Computed values

Formula	Space group	Functional	Formation energy [eV per atom]
Ba2Sr2As2O	I4/mmm	DFT (r2SCAN)	-1.88